Computed values

non-polar orthorhombic (Pbcn) HfO2 with La on 12.5% of the cation sites and compensating vacancies on 3.12% of the O sites, with the dopants filling adjacent cation planes in turn, normal to the polar phase's c axis, fully relaxed Hf$_{28}$La$_4$O$_{62}$ supercell
functional: r2SCAN+rVV10
La effective coordination number: 6.4
mean bond length at La sites: 2.422 Å
Hf effective coordination number: 5.8
mean bond length at Hf sites: 2.086 Å
O effective coordination number: 2.8
mean bond length at O sites: 2.102 Å

La-doped antipolar orthorhombic Pbca ZrO$_2$ with 12.5% La on the cation sites and 3.12% charge-compensating O vacancies on the O sites, epitaxially strained to the (001) plane of the polar phase at -2% biaxial strain, in its own lowest-energy orientation, single Zr$_{28}$La$_4$O$_{62}$ SQS
functional: r2SCAN+rVV10
La effective coordination number: 7.0
mean bond length at La sites: 2.415 Å
Zr effective coordination number: 6.5
mean bond length at Zr sites: 2.136 Å
O effective coordination number: 3.2
mean bond length at O sites: 2.148 Å

antipolar Pbca phase of Hf$_{0.5}$Zr$_{0.5}$O$_2$ with La and P substituted on 3.12% and 3.12% of the cation sites, respectively, zero stress, one Hf$_{15}$Zr$_{15}$LaPO$_{64}$ special quasirandom structure (SQS)
functional: r2SCAN+rVV10
La effective coordination number: 6.8
mean bond length at La sites: 2.367 Å
Hf effective coordination number: 6.7
mean bond length at Hf sites: 2.132 Å
Zr effective coordination number: 6.6
mean bond length at Zr sites: 2.143 Å